When HfTiS$_4$ [Imma] is calculated with r2SCAN meta-GGA, the average distance between Hf and its 6 nearest neighbours is 2.528 Å.
When HfZrSnS$_6$ [Cm] is calculated with r²SCAN+D3(BJ), the average distance between Hf and its 6 nearest neighbours is 2.548 Å and the average distance between Zr and its 6 nearest neighbours is 2.569 Å.